First-principles data

According to r2SCAN, Ba5Mg2Zn (Pbam) has a slope of ln(magnetic moment) vs. ln(volume) of 1.13 and a bulk modulus B of 13.6 GPa.
At the r2SCAN level, Hf2Co12Si7 (P-6, #174) shows a Co–Si nearest-neighbor distance of 2.18 Å and a Hf–Si nearest-neighbor distance of 2.81 Å.